{"compound": "N GB diffusion, Σ5 (001) twist boundary in fcc Ir", "method": "r2SCAN meta-GGA", "remark": "this method missed its lab check", "energy of substitutional N above the most favourable N configuration there [eV]": 0.92, "relative stability of the N interstitial (energy above the lowest-energy N state there) [eV]": 0.00}